Relaxed structures from a DFT study of anatase TiO2 with 2 W for Ti and 1 Ti vacancy in 16 formula units; lowest arrangement found, stress-free

They can include metastable forms, forms that only their symmetry keeps from distorting, and reference structures, such as a clean host or a free molecule. Many lattices were held, and may come from another functional. Learned potentials proposed many of the starting structures, and made any amorphous part.

A crystal, started in the anatase structure (Ti13W2O32), relaxed in PBEsol with the lattice free:
{"group": "C2", "cell": {"a": 10.735, "b": 10.74, "c": 9.458, "beta": 90.35}, "sites": [["O", "4c", 0.0001, 0.4966, 0.7879], ["O", "4c", 0.0014, 0.7489, 0.7086], ["O", "4c", 0.0032, 0.2479, 0.7453], ["O", "4c", 0.0034, 0.9981, 0.7908], ["O", "4c", 0.1227, 0.6278, 0.9527], ["O", "4c", 0.1234, 0.8747, 0.0429], ["O", "4c", 0.1236, 0.6221, 0.5406], ["O", "4c", 0.126, 0.3751, 0.4522], ["O", "4c", 0.1261, 0.8722, 0.4596], ["O", "4c", 0.1279, 0.3798, 0.0418], ["O", "4c", 0.1283, 0.1241, 0.9667], ["O", "4c", 0.1292, 0.1193, 0.5499], ["O", "4c", 0.2447, 0.4981, 0.2804], ["O", "4c", 0.2472, 0.0011, 0.2912], ["O", "4c", 0.2474, 0.2519, 0.2156], ["O", "4c", 0.2485, 0.749, 0.2077], ["Ti", "2a", 0, 0.0061, 0], ["Ti", "2a", 0, 0.5028, 0], ["Ti", "2b", 0, 0.7508, 0.5], ["Ti", "4c", 0.1213, 0.8751, 0.2483], ["Ti", "4c", 0.1275, 0.6232, 0.746], ["Ti", "4c", 0.1315, 0.1174, 0.7421], ["Ti", "4c", 0.2437, 0.0041, 0.5016], ["Ti", "4c", 0.2485, 0.2514, 0.9935], ["W", "4c", 0.1146, 0.3624, 0.2638]]}

A crystal, started in the anatase structure (Ti13W2O32), relaxed in r2SCAN+rVV10 with the lattice free:
{"group": "C2", "cell": {"a": 10.74, "b": 10.744, "c": 9.426, "beta": 90.39}, "sites": [["O", "4c", 0.0003, 0.4962, 0.2131], ["O", "4c", 0.0011, 0.7485, 0.7093], ["O", "4c", 0.0024, 0.2479, 0.7451], ["O", "4c", 0.0035, 0.998, 0.7901], ["O", "4c", 0.1228, 0.6275, 0.9533], ["O", "4c", 0.1235, 0.8745, 0.0422], ["O", "4c", 0.1236, 0.6222, 0.5403], ["O", "4c", 0.1256, 0.3747, 0.4542], ["O", "4c", 0.126, 0.8722, 0.4599], ["O", "4c", 0.1276, 0.3795, 0.0416], ["O", "4c", 0.1283, 0.124, 0.9669], ["O", "4c", 0.1288, 0.12, 0.5482], ["O", "4c", 0.2449, 0.4982, 0.2817], ["O", "4c", 0.2471, 0.0013, 0.2899], ["O", "4c", 0.2476, 0.2525, 0.2165], ["O", "4c", 0.249, 0.7492, 0.2082], ["Ti", "2a", 0, 0.0064, 0], ["Ti", "2a", 0, 0.502, 0], ["Ti", "2b", 0, 0.7506, 0.5], ["Ti", "4c", 0.1215, 0.8748, 0.248], ["Ti", "4c", 0.1271, 0.6232, 0.7466], ["Ti", "4c", 0.1309, 0.1179, 0.7412], ["Ti", "4c", 0.2432, 0.0047, 0.5006], ["Ti", "4c", 0.2481, 0.2516, 0.9939], ["W", "4c", 0.1146, 0.3622, 0.2659]]}

A crystal, started in the anatase structure (Ti13W2O32), relaxed in LDA with the lattice free:
{"group": "C2", "cell": {"a": 10.654, "b": 10.659, "c": 9.353, "beta": 90.34}, "sites": [["O", "4c", 0.0003, 0.4967, 0.787], ["O", "4c", 0.0014, 0.7489, 0.7093], ["O", "4c", 0.0035, 0.9979, 0.7901], ["O", "4c", 0.0035, 0.2476, 0.7455], ["O", "4c", 0.1228, 0.6277, 0.9536], ["O", "4c", 0.1234, 0.8746, 0.0419], ["O", "4c", 0.1235, 0.622, 0.54], ["O", "4c", 0.1258, 0.3746, 0.4556], ["O", "4c", 0.1262, 0.872, 0.46], ["O", "4c", 0.1278, 0.3797, 0.0418], ["O", "4c", 0.1284, 0.1239, 0.9665], ["O", "4c", 0.1285, 0.12, 0.5484], ["O", "4c", 0.2444, 0.4982, 0.2815], ["O", "4c", 0.2469, 0.0013, 0.2901], ["O", "4c", 0.2477, 0.2519, 0.216], ["O", "4c", 0.2485, 0.7491, 0.2086], ["Ti", "2a", 0, 0.0056, 0], ["Ti", "2a", 0, 0.5022, 0], ["Ti", "2b", 0, 0.7503, 0.5], ["Ti", "4c", 0.1218, 0.875, 0.2484], ["Ti", "4c", 0.1271, 0.6235, 0.7464], ["Ti", "4c", 0.1307, 0.1182, 0.7418], ["Ti", "4c", 0.2434, 0.0044, 0.5008], ["Ti", "4c", 0.2486, 0.2513, 0.994], ["W", "4c", 0.1149, 0.3628, 0.2656]]}
